First-principles data

ErTaC2 [R-3m, No. 166] was studied in SevenNet-0 (machine-learned potential) (remark: without LO-TO splitting), where its highest zone-center phonon equals 663 cm-1.

Mg2Zn4SSe5 [P3m1, No. 156] was studied in DFT-PBE (remark: without LO-TO splitting), where its highest zone-center phonon equals 323 cm-1.

hcp yttrium (under uniaxial strain of -0.75% in the [11-20] direction) was studied in DFT-PBEsol (remark: without LO-TO splitting), where its highest zone-center phonon equals 152 cm-1.

Within DFT-PBEsol, ordered PbZr0.5Ti0.5O3 [I4mm, No. 107] (+0.75% (001) biaxial strain) (remark: without LO-TO splitting) is found to have a highest zone-center phonon of 795 cm-1.